First-principles data

clean TiN (100) facet, reaction C4H7O2* → C4H7O* + O* at a full inhibitor layer of butanoic acid (bound by nPrCOOH → C4H7O2* + ½ H2; 5.6 per nm²), 1.78 nm² surface unit cell by transition-state theory on rev-vdW-DF2//r²SCAN+rVV10 (remark: r2SCAN+rVV10 missed its lab check on layers' densities and losses; with estimated vibrations) → log10 k_fwd (k_fwd in s⁻¹) at 250 °C -9.3
wurtzite-type CoO(0001) surface with a bridging OH coverage of 5.7 nm⁻² (model of the native oxide of Co), reaction O-[C3H9Si]* + Ru(EtCp)2 → O-Ru(EtCp)* + [C3H9Si]EtCp (Ru(EtCp)2 = bis(ethylcyclopentadienyl)ruthenium) at a full inhibitor layer of (dimethylamino)trimethylsilane (bound by SiMe3(NMe2) + H* → SiC3H9* + C2H7N; 2.8 per nm²), less one molecule per cell,, lateral cell area 1.40 nm², under 10 Pa of gas by transition-state theory on rev-vdW-DF2//r²SCAN+rVV10 (remark: not checked against measurements; a higher saddle may lie on the way; from a constrained structure, not a true saddle; this method nearly closes the oxide's gap; with estimated vibrations) → log10 of the net turnover frequency in s⁻¹ at 150 °C, neglecting competing reactions -37.1, log10 of the net turnover frequency in s⁻¹ at 250 °C, neglecting competing reactions -30.4, log10 of the net turnover frequency in s⁻¹ at 350 °C, neglecting competing reactions -25.8
0.25 ML O(hcp)/Ru(0001) in the (2×2) phase, reaction Ru(tmm)(CO)3 → C7H5O3Ru* + H* (by C-H scission, on the surface's metal atoms; Ru(tmm)(CO)3 = tricarbonyl(trimethylenemethane)ruthenium) at a full inhibitor layer of aniline (bound by aniline → C6H6N* + ½ H2; 4.0 per nm²), lateral cell area 1.76 nm², under 10 Pa of gas by transition-state theory on optB88-vdW//r²SCAN+rVV10 (remark: not checked against measurements; an unconfirmed saddle; includes a rearrangement of the surface; the inhibitors move aside, over an unknown barrier; with estimated vibrations) → Arrhenius activation energy E_a with the adsorbed state as initial state, T = 250 °C 1.85 eV, log10 of the first-order rate constant for reaction of the adsorbed species, in s⁻¹, at 250 °C -6.9, log10(k_rev/s⁻¹) at 250 °C 12.2, log10 of the reactive sticking coefficient at 250 °C -19.5
hydroxylated wurtzite ZnO(0001) (5.6 bridging OH/nm²), reaction O-H* + Ru(EtCp)2 → O-Ru(EtCp)* + EtCpH (Ru(EtCp)2 = bis(ethylcyclopentadienyl)ruthenium), lateral cell area 1.08 nm², under 10 Pa of gas by transition-state theory on optB88-vdW//r²SCAN+rVV10 (remark: not checked against measurements; the polar slab has an unscreened field) → k_B T² d ln k_des/dT for the gaseous product at 250 °C 1.04 eV, decadic logarithm of the rate constant for release of the gaseous product from the surface in s⁻¹ at 250 °C 8.6
amorphous HfO2 with 6.7 OH/nm², reaction O-H* + LaCp3 → O-La(C5H5)2* + CpH (LaCp3 = tris(cyclopentadienyl)lanthanum) at a full inhibitor layer of aniline (bound by aniline + OH* → C6H6N* + H2O; 4.2 per nm²), less one molecule per cell,, lateral cell area 1.19 nm², under 10 Pa of gas by transition-state theory on ωB97M-V//r²SCAN+rVV10 (remark: not checked against measurements; a surface atom is drawn up, over an unknown barrier; an unconfirmed saddle; one patch of a glass that a learned potential made; with estimated vibrations) → log10 of the net turnover frequency in s⁻¹ at 150 °C, neglecting competing reactions -15.0, log10 of the net turnover frequency in s⁻¹ at 250 °C, neglecting competing reactions -12.2, log10 of the net turnover frequency in s⁻¹ at 350 °C, neglecting competing reactions -10.6
bare Co(0001) slab, reaction CoCp2 → C10H9Co* + H* (by C-H scission; CoCp2 = bis(cyclopentadienyl)cobalt) at a full inhibitor layer of acetic acid (bound by AcOH → C2H3O2* + ½ H2; 6.8 per nm²), less one molecule per cell,, lateral cell area 1.47 nm², under 10 Pa of gas by transition-state theory on rev-vdW-DF2//r²SCAN+rVV10 (remark: not checked against measurements; assumes that the H is carried off; its electronic state is in doubt; the inhibitors move aside, over an unknown barrier; with estimated vibrations) → log10 of the net turnover frequency in s⁻¹ at 150 °C, neglecting competing reactions -5.9, log10 of the net turnover frequency in s⁻¹ at 250 °C, neglecting competing reactions -5.0, log10 of the net turnover frequency in s⁻¹ at 350 °C, neglecting competing reactions -4.4
amorphous Ta2O5 with 4.7 OH/nm² after ruthenocene reacts as O-H* + RuCp2 → O-Ru(C5H5)* + CpH, reaction Ru(C5H5)* + H2 → RuH(C5H5)* + H* (with that H on an atom that held the fragment), 1.27 nm² surface unit cell by r²SCAN+rVV10 (remark: not checked against measurements; one patch of a glass that a learned potential made; the slab has a lower form) → TS energy relative to separated reactants 0.73 eV, reaction energy before product desorption, relative to the separated reactants -0.08 eV
bare WC(0001), ending in W, reaction MoO2Cl2 → MoOCl* + O* + Cl* (in which further bonds part too), 0.88 nm² cell, gas at 10 Pa by transition-state theory on rev-vdW-DF2//r²SCAN+rVV10 (remark: this method missed its lab check on sticking probabilities; a bond of the adsorbed molecule is much longer than in the gas; a lower path may exist; a lower, reacted state exists; a structure isn't fully relaxed; other bonds change too; with estimated vibrations) → log10 of the net turnover frequency in s⁻¹ at 150 °C, neglecting competing reactions 0.4, log10 of the net turnover frequency in s⁻¹ at 250 °C, neglecting competing reactions 2.7, log10 of the net turnover frequency in s⁻¹ at 350 °C, neglecting competing reactions 3.9, log10 of the net turnover frequency in s⁻¹ at 450 °C, neglecting competing reactions 4.1
amorphous SiO2 with 4.1 OH/nm², reaction O-[C3H9Si]* + Mo(MeCp)(CO)2(NO) → O-Mo(CO)2(NO)* + [C3H9Si]MeCp (Mo(MeCp)(CO)2(NO) = dicarbonyl(methylcyclopentadienyl)(nitrosyl)molybdenum) at a full inhibitor layer of (dimethylamino)trimethylsilane (bound by SiMe3(NMe2) + H* → SiC3H9* + C2H7N; 2.8 per nm²), less one molecule per cell,, 1.45 nm² surface unit cell by ωB97M-V//r²SCAN+rVV10 (remark: not checked against measurements; one patch of a glass that a learned potential made; the slab has a lower form) → reaction energy before product desorption, relative to the separated reactants 2.34 eV, overall energy change of reaction from isolated reactants to isolated products 2.75 eV
Si0.5Ge0.5(100), with OH on each dimer's Si and H on its Ge, on alternate sides of the row versus amorphous HfO2 with 6.7 OH per nm², initial uptake of MoO2Cl2 with no inhibitor, partial pressure of the precursor: 10 Pa by transition-state theory on HSE06-D3(BJ)//r²SCAN+rVV10 (no better than guessing on published processes) (remark: r2SCAN+rVV10 missed its lab check on sticking probabilities; first steps on ideal surfaces, not a film's selectivity; one patch of a glass that a learned potential made; this approach missed its lab check on selectivity; uptake on hydroxylated SiGe may be too low) → log₁₀ of the hydroxylated SiGe-to-HfO2 uptake rate ratio at 250 °C -1.4, log₁₀ of the hydroxylated SiGe-to-HfO2 uptake rate ratio at 400 °C -2.2, log₁₀ of the hydroxylated SiGe-to-HfO2 uptake rate ratio at 550 °C -2.6
disordered RuO2 layer on Ru(0001), with 3.8 OH per nm² (a model of ruthenium's native oxide), reaction Mo(NMe2)4 → C8H23MoN4* + H* (by C-H scission; Mo(NMe2)4 = tetrakis(dimethylamido)molybdenum), 1.57 nm² cell, gas at 10 Pa by transition-state theory on rev-vdW-DF2//r²SCAN+rVV10 (remark: this method missed its lab check on sticking probabilities; includes a change of the surface's moments; includes a rearrangement of the surface; its electronic state is in doubt; one patch of a glass that a learned potential made; with estimated vibrations) → log10 of the first-order rate constant for reaction of the adsorbed species, in s⁻¹, at 250 °C 4.8
Si(100)-(2×1), with one H on each dimer atom, carrying the product of Si-H* + MoO2Cl2 → Si-MoO2Cl* + HCl (with one of its O inserted into a bond of the surface), reaction MoOCl(μ-O)* + H2 → MoHO(μ-O)* + HCl, lateral cell area 1.18 nm², under 10 Pa of gas by transition-state theory on optB88-vdW//r²SCAN+rVV10 (remark: not checked against measurements; the precursor's own reaction is doubtful) → k_B T² d ln k_des/dT for the gaseous product at 250 °C 0.64 eV, decadic logarithm of the rate constant for release of the gaseous product from the surface in s⁻¹ at 250 °C 10.0
bare Cu(111) slab, reaction RuO4 → RuO3* + O* at a full inhibitor layer of 1-octanethiol (bound by OctSH → C8H17S* + ½ H2; 6.1 per nm²), less one molecule per cell,, lateral cell area 1.48 nm², under 10 Pa of gas by transition-state theory on r²SCAN+rVV10 (remark: not checked against measurements; an unconfirmed saddle; its electronic state is in doubt; with estimated vibrations) → Arrhenius activation energy E_a with the adsorbed state as initial state, T = 250 °C 0.58 eV, lg(A/s⁻¹) for the forward reaction of the adsorbed reactant, T = 250 °C 13.2, log10 of the first-order rate constant for reaction of the adsorbed species, in s⁻¹, at 250 °C 7.6, log10(k_rev/s⁻¹) at 250 °C 12.7, lg(r_f / s⁻¹) per site, reverse reaction excluded, T = 250 °C 4.3
β-phase Si3N4 (0001) facet with areal densities [Si-H] = 6.0 nm⁻² and [NH] = 6.0 nm⁻², reaction Ru(dmbd)(CO)3 → Ru(dmbd)(CO)2* + CO (Ru(dmbd)(CO)3 = tricarbonyl(2,3-dimethylbutadiene)ruthenium), 1.50 nm² surface unit cell by rev-vdW-DF2//r²SCAN+rVV10 (remark: r2SCAN+rVV10 missed its lab check on barriers) → activation energy from the adsorbed state 2.36 eV, TS energy relative to separated reactants 1.82 eV
Si0.5Ge0.5(100), with OH on each dimer's Si and H on its Ge, on alternate sides of the row, reaction O-H* + Hf(NMe2)4 → O-Hf(NMe2)3* + HNMe2 (Hf(NMe2)4 = tetrakis(dimethylamido)hafnium), 1.22 nm² cell, gas at 10 Pa by transition-state theory on optB88-vdW//r²SCAN+rVV10 (remark: not checked against measurements; an upper limit; one random arrangement of the alloy) → k_B T² d ln k_des/dT for the gaseous product at 250 °C 0.70 eV, decadic logarithm of the rate constant for release of the gaseous product from the surface in s⁻¹ at 250 °C 12.0
bare W(110) slab, reaction C11H26NSi* + H2O → C11H27NSi + OH* at a full inhibitor layer of (dimethylamino)dimethyl(octyl)silane (bound by SiMe2(nOct)(NMe2) → SiC11H26N* + CH3*; 1.3 per nm²), 1.48 nm² surface unit cell by RPBE//r²SCAN+rVV10 (remark: r2SCAN+rVV10 missed its lab check on layers' densities and losses; crowded by its periodic images; the products lie above the transition state) → activation energy from the adsorbed state 0.29 eV, TS energy relative to separated reactants 0.67 eV
bare Mo(110) slab, reaction [C4H9O3P]H* + MoF6 → [C4H9O3P]MoF5* + HF at a full inhibitor layer of butylphosphonic acid (bound by BuPO3H2 → PC4H10O3* + ½ H2; 5.9 per nm²), less one molecule per cell,, lateral cell area 1.54 nm², under 10 Pa of gas by transition-state theory on rev-vdW-DF2//r²SCAN+rVV10 (remark: not checked against measurements; each molecule is taken to wait as the bound ion; from a constrained structure, not a true saddle; the adsorbed precursor is ionized, so this holds only at about one per cell; the reference layer relaxed to a lower form; the top may be a constrained point on the way into the layer; with estimated vibrations) → Arrhenius activation energy E_a with the adsorbed state as initial state, T = 400 °C 1.70 eV, log10 of the first-order rate constant for reaction of the adsorbed species, in s⁻¹, at 400 °C -0.6
bare Pt(111) slab, MoO2Cl2 adsorbed on a full inhibitor layer of pyridine (bound by pyridine → C5H4N* + ½ H2; 4.2 per nm²), 1.67 nm² surface unit cell by rev-vdW-DF2//r²SCAN+rVV10 (remark: not checked against measurements; the adsorbed precursor is ionized, so this holds only at about one per cell) → molecular adsorption energy, E(surface + molecule) − E(surface) − E(molecule) -0.83 eV
amorphous MoO3 with 4.1 OH per nm² (a model of molybdenum's native oxide), reaction MoCl5 → MoCl4* + Cl* at a full inhibitor layer of acetic acid (bound by AcOH + OH* → C2H3O2* + H2O; 4.1 per nm²), 1.46 nm² cell, gas at 10 Pa by transition-state theory on rev-vdW-DF2//r²SCAN+rVV10 (remark: not checked against measurements; a product has no bond to the surface, and might desorb; a structure isn't fully relaxed; from a constrained structure, not a true saddle; may be too low, as electrons probably enter the slab's coarsely sampled conduction band; one patch of a glass that a learned potential made; the reference layer relaxed to a lower form; the top may be a constrained point on the way into the layer; with estimated vibrations) → log10(k_rev/s⁻¹) at 400 °C 6.3
Si(100)-(2×1) surface with two Cl per dimer (one on each atom) versus an amorphous SiO2 surface with 4.1 OH sites per nm², initial uptake of MoOCl4 with no inhibitor, partial pressure of the precursor: 10 Pa by transition-state theory on rev-vdW-DF2//r²SCAN+rVV10 (no better than guessing on published processes) (remark: this method missed its lab check on sticking probabilities; first steps on ideal surfaces, not a film's selectivity; one patch of a glass that a learned potential made; the limits are for a further step that takes 1 s or no time; the slab has a lower form; this approach missed its lab check on selectivity; uptake on Cl-terminated Si may be too low) → lower-limit uptake-rate ratio of chlorine-passivated silicon to SiO2 at 250 °C (log10 scale) -15.1, lower-limit uptake-rate ratio of chlorine-passivated silicon to SiO2 at 400 °C (log10 scale) -14.3, lower-limit uptake-rate ratio of chlorine-passivated silicon to SiO2 at 550 °C (log10 scale) -13.8, upper limit at 250 °C of log10(uptake rate on Cl-terminated Si / uptake rate on SiO2) -8.9, upper limit at 400 °C of log10(uptake rate on Cl-terminated Si / uptake rate on SiO2) -6.9, upper limit at 550 °C of log10(uptake rate on Cl-terminated Si / uptake rate on SiO2) -5.6
distorted bare cubic TaN(100) surface, tetrakis(dimethylamido)hafnium adsorbed on a full inhibitor layer of (dimethylamino)trimethylsilane (bound by SiMe3(NMe2) → SiC5H14N* + ½ H2; 1.9 per nm²), less one molecule per cell,, lateral cell area 1.54 nm², under 10 Pa of gas by transition-state theory on rev-vdW-DF2//r²SCAN+rVV10 (remark: not checked against measurements; its electronic state is in doubt; the ideal slab's distortion is peculiar to this cell; with estimated vibrations) → common logarithm of the fraction of sites occupied by the intact molecule at equilibrium at 250 °C, disregarding reactions -11.4
hydroxylated m-ZrO2(-111) surface (4.5 bridging OH/nm²), reaction Zr(NMe2)4 → Zr(NMe2)3* + NMe2* (Zr(NMe2)4 = tetrakis(dimethylamido)zirconium) at a full inhibitor layer of acetylacetone (enol) (bound by Hacac + OH* → C5H7O2* + H2O; 3.0 per nm²), lateral cell area 1.33 nm², under 10 Pa of gas by transition-state theory on r²SCAN+rVV10 (remark: not checked against measurements; from a constrained structure, not a true saddle; with estimated vibrations) → lg(A/s⁻¹) for the forward reaction of the adsorbed reactant, T = 250 °C 6.8, log10 of the first-order rate constant for reaction of the adsorbed species, in s⁻¹, at 250 °C -28.3
amorphous WO3 slab with a surface OH density of 4.1 per nm², modeling the native oxide on tungsten, reaction Mo(PhEt)2 → Mo(PhEt)* + PhEt (Mo(PhEt)2 = bis(ethylbenzene)molybdenum), lateral cell area 1.46 nm², under 10 Pa of gas by transition-state theory on HSE06-D3(BJ)//r²SCAN+rVV10 (remark: r2SCAN+rVV10 missed its lab check on sticking probabilities; a lower path may exist; an upper limit; from a constrained structure, not a true saddle; its electronic state is in doubt; one patch of a glass that a learned potential made; with estimated vibrations) → log10 of the reactive sticking coefficient at 250 °C -2.8
bare Rh(111) slab, MoO2Cl2 adsorbed on a full inhibitor layer of aniline (bound by aniline → C6H6N* + ½ H2; 3.0 per nm²), 0.99 nm² surface unit cell by r²SCAN+rVV10 (remark: not checked against measurements; r2SCAN+rVV10's magnetism here may be an artefact) → molecular adsorption energy, E(surface + molecule) − E(surface) − E(molecule) -1.09 eV